Calculated properties

palladium(II) diphosphate(100) surface in #15, terminated by a half layer of Pd over O / DFT (r2SCAN) / surface LUMO depth below the bulk conduction band minimum 0.28 eV / isotropic surface stress f (tensile positive) -1.2 N/m
ZnSn0.875Ge0.125P2 in #122, random solid solution / DFT (r2SCAN) / mean first-shell distance R for Sn–P pairs 2.52 Å / mean first-shell distance R for Ge–P pairs 2.37 Å